trigonal Mg2ScAlSe5 in P-3m1 by r²SCAN+rVV10 → magnetic moment per atom 0.0 μB per atom
tetragonal InVO4 in I-4 by PBE → magnetic moment per atom 0.0 μB per atom
hexagonal TlScS2 in P63/mmc by r²SCAN+rVV10 → magnetic moment per atom 0.0 μB per atom
hexagonal BaPdSb in P63/mmc by r²SCAN → magnetic moment per atom 0.0 μB per atom
GdMgCuAu in F-43m by PBE → magnetic moment per atom 0.0 μB per atom
tetragonal Sc3TiAs4 in P4/mmm by r²SCAN → magnetic moment per atom 0.0 μB per atom
rhombohedral GdBiSe3 in R3c by r²SCAN+rVV10 → magnetic moment per atom 0.0 μB per atom
cubic MnCoPtSi in F-43m by r²SCAN → magnetic moment per atom 1.5 μB per atom
tetragonal LaTe2 in P4/nmm by PBE → magnetic moment per atom 0.0 μB per atom
Lu2Co3Si5 in C2/c by r²SCAN (remark: the magnetic order is undecided) → magnetic moment per atom 0.0 μB per atom
tetragonal LiGe in P4/mmm by r²SCAN → magnetic moment per atom 0.0 μB per atom
cubic KF in Fm-3m by HSE06 → magnetic moment per atom 0.0 μB per atom